When Ge(NMe2)4 adsorbed on hydroxylated α-Al2O3(0001), with 15.3 bridging OH per nm² (intact molecule, surface coverage 0.73 nm^-2) is calculated with HSE06-D3//r²SCAN+rVV10 (remark: not checked against measurements), the Ead (negative values indicate attraction to the surface) is -1.07 eV.